Computed values

r2SCAN+rVV10 predicts that the (110) face of tetragonal Ti2WAl (#123) (11.4 Å slab) has a surface energy of 2.65 J/m2.

LDA gives the (10-11) surface of Au2Sn3 (R-3c) (5.9 Å film) (remark: doubtful: it includes the strain energy of another functional's geometry) a surface energy of 0.65 J/m2.

r2SCAN+D3(BJ)+SOC predicts that the (010) surface of Ti7Rh (Immm) (11.2 Å film) (remark: doubtful: it includes the strain energy of another functional's geometry) has a surface energy of 2.43 J/m2.

r²SCAN predicts that the (010) face of monoclinic W4Ni3 (#8) (6.6 Å slab) (remark: doubtful: the cell's symmetry or starting geometry may have kept it from a lower structure) has a surface energy of 2.88 J/m2.

r²SCAN predicts that the (110) face of tetragonal Sc5Co4Pd (#123) (8.7 Å slab) has a surface energy of 1.80 J/m2.

optB88-vdW predicts that the (100) face of tetragonal VW8 (#139) (18.8 Å slab) (remark: doubtful: it includes the strain energy of another functional's geometry) has a surface energy of 4.19 J/m2.

PBEsol predicts that the (110) surface of IrCo4 (I4/m) (7.9 Å film) has a surface energy of 3.02 J/m2.

r2SCAN+D3(BJ) gives the (010) face of orthorhombic In2GaP2Sb (#44) (12.5 Å slab) a surface energy of 0.86 J/m2.

r²SCAN predicts that the (11-20) face of hexagonal Sr2PdGa3 (#187) (6.5 Å slab) has a surface energy of 0.94 J/m2.

PBEsol gives the (100) face of orthorhombic ordered Cs0.75Na0.25Te (#71) (8.6 Å slab) a surface energy of 0.20 J/m2.

PBEsol predicts that the (001) face of monoclinic Hf2CuGe2 (#12) (8.6 Å slab) has a surface energy of 1.95 J/m2.

PET-OMat-S+D3(BJ) (machine-learned potential) predicts that the (110) face of tetragonal Mg2ZnN2 (#139) (13.3 Å slab) has a surface energy of 0.99 J/m2.

r²SCAN predicts that the (110) face of cubic LiTaIrAl (#216) (15.1 Å slab) has a surface energy of 2.46 J/m2.

HSE06 predicts that the (100) face of monoclinic Sr2InSn (#11) (6.2 Å slab) (remark: doubtful: it includes the strain energy of another functional's geometry) has a surface energy of 0.65 J/m2.

PBEsol predicts that the (010) face of monoclinic PtNiCu2Al6 (#8) (4.1 Å slab) has a surface energy of 1.51 J/m2.

r2SCAN+rVV10 predicts that the (010) face of monoclinic Cs2Ge3Te5 (#12) (8.7 Å slab) has a surface energy of 0.29 J/m2.

PBEsol predicts that the (11-20) face of rhombohedral PbSnTe2 (#166) (11.2 Å slab) has a surface energy of 0.42 J/m2.

PBEsol predicts that the (101) face of tetragonal Fe4Pt5Ni4 (#87) (10.3 Å slab) has a surface energy of 2.61 J/m2.

HSE06 predicts that the (001) face of monoclinic Ta2WGe3Si3 (#5) (19.8 Å slab) (remark: doubtful: it includes the strain energy of another functional's geometry) has a surface energy of 2.07 J/m2.

LDA gives the (11-20) face of rhombohedral Zr3C2 (#166) (5.0 Å slab) (remark: doubtful: it includes the strain energy of another functional's geometry) a surface energy of 2.91 J/m2.

PBEsol gives the (110) face of cubic Cs2TlRuF6 (#225) (9.8 Å slab) a surface energy of 0.23 J/m2.

rigid-ion Morse (force field) predicts that the (100) face of orthorhombic Mg2ZnO3 (#36) (9.8 Å slab) has a surface energy of 1.27 J/m2.

SCAN+rVV10 gives the (10-10) face of hexagonal Hf6PtSe2 (#189) (12.8 Å slab) (remark: doubtful: it includes the strain energy of another functional's geometry) a surface energy of 1.47 J/m2.

HISS+SOC predicts that the (001) face of orthorhombic HfMoGe (#62) (12.4 Å slab) (remark: doubtful: it includes the strain energy of another functional's geometry) has a surface energy of 2.57 J/m2.